Compound; Theory; Remark; Result
Ge-Se-Te-Ga glass (22 at.% Se, 22 at.% Te and 15 at.% Ga, balance Ge); r2SCAN with HSE06's shift; "a learned potential made the glass; this method failed a lab check: Tauc gap, between like materials"; calculated Tauc gap 0.632 eV
zinc silicon indium tungsten oxide glass (Zn0.55Si0.19In0.17W0.09O1.455); r2SCAN with HSE06's shift; a learned potential made the glass; "calculated Tauc gap 3.519 eV; refractive index at a wavelength of 633 nm 1.919"
silicon strontium potassium oxide glass (Si0.63Sr0.21K0.16O1.55); r2SCAN+rVV10; a learned potential made the glass; "Cahill-Pohl lower limit to the thermal conductivity at 300 K 0.84 W m-1 K-1; high-temperature k_min from the Cahill model 0.92 W m-1 K-1; longitudinal sound velocity 4.72 km s⁻¹; transverse speed of sound 2.73 km s⁻¹"
amorphous Sb25Ge7Te68; r2SCAN+rVV10; a learned potential made the glass; "harmonic specific heat at 500 K 0.202 J/(g K); harmonic specific heat at 600 K 0.203 J/(g K)"
Si-C-H-O glass (19 at.% C, 16 at.% H and 7 at.% O, balance Si, mass density 2.481 g cm⁻³); r2SCAN+rVV10; "a learned potential made the glass; this method failed its lab check; its conductivities tend to be low"; "thermal conductivity (Allen-Feldman, 100 K) 0.395 W m-1 K-1; thermal conductivity (Allen-Feldman, 150 K) 0.552 W m-1 K-1; thermal conductivity (Allen-Feldman, 200 K) 0.651 W m-1 K-1; thermal conductivity (Allen-Feldman, 250 K) 0.714 W m-1 K-1; thermal conductivity (Allen-Feldman, 400 K) 0.806 W m-1 K-1; thermal conductivity (Allen-Feldman, 500 K) 0.833 W m-1 K-1"
tantalum titanium bismuth oxide glass (Ta0.5Ti0.32Bi0.18O2.16); r2SCAN+rVV10; a learned potential made the glass; "harmonic specific heat at 500 K 0.392 J/(g K); harmonic specific heat at 600 K 0.406 J/(g K)"
Ge-S-Te glass (36 at.% S and 28 at.% Te, balance Ge); r2SCAN with HSE06's shift; "a learned potential made the glass; this method failed a lab check: Tauc gap, between like materials"; calculated Tauc gap 0.964 eV
aluminum yttrium hafnium titanium oxide glass (Al0.44Y0.23Hf0.19Ti0.14O1.665); r2SCAN+rVV10; a learned potential made the glass; "average Born effective charge of Al 2.89 e; average Born effective charge of Hf 4.70 e; average Born effective charge of O -2.19 e; average Born effective charge of Ti 4.36 e; average Born effective charge of Y 3.83 e"
zirconium hafnium tantalum titanium oxide glass (Zr0.31Hf0.28Ta0.23Ti0.18O2.115); r2SCAN+rVV10; a learned potential made the glass; "optical dielectric constant 4.61; static dielectric constant 21.5"
Se-Ge-Sb-S glass (31 at.% Ge, 30 at.% Sb and 5 at.% S, balance Se); r2SCAN with HSE06's shift; "a learned potential made the glass; this method failed a lab check: Tauc gap, between like materials"; calculated Tauc gap 0.540 eV
lanthanum magnesium oxide glass (La0.79Mg0.21O1.395); r2SCAN with HSE06's shift; a learned potential made the glass; "calculated Tauc gap 4.810 eV; refractive index at a wavelength of 633 nm 2.034"
SiCaBYON glass (22.3 at.% Si, 9.7 at.% Ca, 6.7 at.% B, 3.4 at.% Y, 35.4 at.% O and 22.6 at.% N); r2SCAN with HSE06's shift; a learned potential made the glass; "calculated Tauc gap 4.955 eV; refractive index at a wavelength of 633 nm 1.792"